Simulation summary

- WNb$_{3}$S$_{8}$ (space group Cm), substitutional vanadium impurity at the niobium site (site 2 of 3), 1 in 9: r²SCAN+rVV10 (remark: doubtful) net spin moment of the cell 2.842 μB
- FrHClBr (space group Pm), neutral Br vacancy, 32-atom cell: DFT (r2SCAN) net spin moment of the cell 1 μB, largest spin moment on one atom 0.583 μB
- beta-SeO2 (space group Pmc21), V substituting for Se (site 2 of 2), 1 in 8: rVV10 net spin moment of the cell 1 μB, largest spin moment on one atom 0.728 μB
- Al$_{3}$Ga$_{2}$In$_{3}$As$_{8}$ (space group P222), V$_{\mathrm{As}}$ (q = 0) center (next to 2 Al, 1 Ga and 1 In), 32-atom cell: hybrid DFT (HSE06) (remark: doubtful) net spin moment of the cell 0.000 μB, largest spin moment on one atom 0.000 μB
- W$_{4}$LaNa$_{5}$O$_{16}$ (space group I4$_{1}$/a), Mg$_{\mathrm{Na}}$ center (6-fold site), 1 in 10: DFT-PBEsol net spin moment of the cell 1 μB
- GeS$_{2}$ (space group I$\bar{4}$2d), Cd$_{\mathrm{Ge}}$ center, 1 in 10: DFT (r2SCAN) net spin moment of the cell 1.999 μB, largest spin moment on one atom 0.223 μB
- betaII-MnLi$_{2}$SiO$_{4}$, Bi$_{\mathrm{Mn}}$ center, 1 in 4: DFT-PBEsol net spin moment of the cell 16 μB, largest spin moment on one atom 4.113 μB
- LiNbO3-type ZnTiO3 (space group R3c), Gd substituting for Ti, 1 in 8: PBEsol+SOC net spin moment of the cell 6.021 μB, largest spin moment on one atom 6.660 μB, largest orbital moment on one atom, in size 0.006 μB
- NiC$_{4}$N$_{2}$H$_{8}$O$_{4}$ (space group C2/m), F$_{\mathrm{O}}$ center, 1 in 8: SCAN+rVV10 net spin moment of the cell 5 μB, largest spin moment on one atom 1.675 μB
- PbSr$_{3}$Te$_{4}$ (space group Pmmm), H$_{\mathrm{i}}$ (q = 0) center, 32-atom cell: r²SCAN+rVV10 net spin moment of the cell 1 μB, largest spin moment on one atom 0.347 μB
- Cu$_{3}$Ir$_{4}$O$_{12}$ (space group Im$\bar{3}$), Rh$_{\mathrm{Ir}}$ center, 1 in 8: r²SCAN-L (remark: doubtful) net spin moment of the cell 0.015 μB
- InNa$_{3}$Cl$_{6}$ (space group R3), Cl$_{\mathrm{i}}$ (q = 0) center, 30-atom cell: DFT (LDA) net spin moment of the cell 1 μB, largest spin moment on one atom 0.382 μB
- wurtz-stannite CdAg$_{2}$SiS$_{4}$, Cr$_{\mathrm{Cd}}$ center, 1 in 4: SCAN+rVV10 net spin moment of the cell 4 μB, largest spin moment on one atom 3.661 μB
- ReI3 (space group P21/m), Mn substituting for Re (7-fold site), 1 in 6: rVV10 net spin moment of the cell 0.000 μB, largest spin moment on one atom 1.026 μB
- rock-salt PbSe, Hf$_{\mathrm{Pb}}$ center, 6.25% Hf: DFT (LDA) (remark: doubtful: the moment doesn't fit the electron count, so bands are partly filled on this k-mesh) net spin moment of the cell 0.744 μB, largest spin moment on one atom 0.063 μB
- ordered LiBr$_{0.5}$I$_{0.5}$ (space group Cm), Se$_{\mathrm{Br}}$ center (site 1 of 2), 1 in 12: DFT (r2SCAN) net spin moment of the cell 1 μB, largest spin moment on one atom 0.556 μB